DFT results

Calculations on H2Se adsorbed at the bare (-111) face of monoclinic ZrO2 (adsorbed as the whole molecule, 0.75 per square nanometre) with r²SCAN+rVV10 (remark: at best metastable, as a reacted form is lower in r2SCAN+rVV10) yield a min. d(Se–Zr), adsorbate Se to surface Zr of 3.12 Å and a largest Δd(Se-H) on adsorption of 0.031 Å.